Calculated properties

tetragonal CsNaCdTe2 in I-4m2, #119 was studied in BLYP, where its volume equals 40.6 Å³ per atom.
Cu2CdGeTe4 in I-42m (-1.6% uniaxial strain along [001]) was studied in DFT (r2SCAN), where its mean transverse strain equals 0.602 %.
Within hybrid DFT (HSE06), orthorhombic CuSnSb2 in Cmmm, #65 is found to have a bulk modulus of 63 GPa.
tetragonal ordered Hf0.5Zr0.5SiO4 in I-4m2, #119 was studied in DFT (r2SCAN), where its calculated band gap equals 5.33 eV.
Within hybrid DFT (HSE06), HgInAsSe in R3m is found to have a calculated smallest direct gap of 0.191 eV.
trigonal CoP2O6 (cobalt metaphosphate) in P-31m, #162 (using the CoAs2O6 cell parameters) was studied in hybrid DFT (HSE06) (remark: without LO-TO splitting), where its highest zone-center phonon equals 823 cm⁻¹.
Within DFT (r2SCAN), monoclinic ZrTaC in C2/m, #12 is found to have a density of states within about 0.2 eV of the Fermi level of 0.537 states/eV per atom, a Drude plasma energy (mean over directions) of 3.292 eV and a resistivity times mean free path, ρλ (mean over directions) of 17.11 10⁻¹⁶ Ω m².
orthorhombic Ni2Al in Cmc2_1, #36 (pressure: 2.5 GPa) was studied in DFT (PBEsol) (remark: without LO-TO splitting), where its highest zone-center phonon equals 380 cm⁻¹.
Within DFT (PBEsol), calcite-type lutetium borate is found to have an elastic constant C44 of 69.22 GPa, a Poisson's ratio (Hill average) of 0.314, a longitudinal speed of sound in a polycrystal of 5.936 km/s, a transverse speed of sound in a polycrystal of 3.092 km/s and an elastic Debye temperature of 459.8 K.
Within DFT (PBEsol), monoclinic ordered ZnS0.25Se0.25Te0.5 in Cm, #8 (uniaxial strain ε = +1.5% along [010]) is found to have a volume of 24.4 Å³ per atom.
tetragonal Hf2PdCu2 in I4/mmm, #139 was studied in hybrid DFT (HSE06), where its calculated band gap equals 0.00 eV.
MgSc2CAs in P4/mmm (on the lattice of MgSc2CSb) was studied in SCAN, where its calculated band gap equals 0.00 eV.
Within DFT (PBEsol), cubic PdTl2Br6 in Fm-3m, #225 is found to have a bulk modulus of 21 GPa.
Within hybrid DFT (HSE06), monoclinic Pb3Sn3SeS5 in Cm, #8 (under biaxial strain of +1.5% in the (100) plane, other dimensions fixed) is found to have a mean distance to the nearest neighbour of 2.756 Å, a shortest distance from Pb to its first shell of neighbours of 2.777 Å and a longest distance from Pb to its first shell of neighbours of 2.797 Å.
tetragonal FeRh4 in I4/m, #87 was studied in DFT (PBEsol) (remark: not the ground state), where its formation energy equals -0.01 eV per atom.
tetragonal Zn2LaInSi in I4mm, #107 was studied in DFT (r2SCAN), where its resistivity times mean free path, ρλ (along c) equals 45.94 10⁻¹⁶ Ω m².